Computed values

According to DFT-LDA, the (001) face of orthorhombic nickel monogermanide in Pnma (11.5 Å thin film) (remark: doubtful: it includes the strain energy of another functional's geometry) has a surface energy of 1.78 J/m2.

At the HSE06@PBE level, the neutral As self-interstitial in ordered AlAs₀.₇₅P₀.₂₅ in P-43m (64-atom supercell) (remark: doubtful) shows a computed widest gap near the Fermi level of 0.821 eV.

At the MACE-MPA-0 (machine-learned potential) level, ZrO2 in Pnma shows a formation energy of -3.40 eV/atom. When ZrO2 (phase not stated) is measured, the formation enthalpy is -1100.6 kJ/mol (298 K).

According to WC, a two-dimensional (2D) nanosheet of ordered MoS₁.₅Se₀.₅ (remark: doubtful) has an ionization potential of 5.95 eV.